{"formula": "CdZnC4N4S4", "sg": "#82", "case": "neutral vacancy on the N sublattice, 28-atom host supercell", "xc": "HSE06@PBE", "calculated gap between filled and empty levels [eV]": 1.906, "net spin moment of the cell [μB]": 1, "largest spin moment on one atom [μB]": 0.225}